Computed values

Au4Pb4Bi3Sb (space group P-43m) | AM05 | alloy formation enthalpy from the F-43m parent compounds AuPbSb and AuPbBi -0.216 meV per atom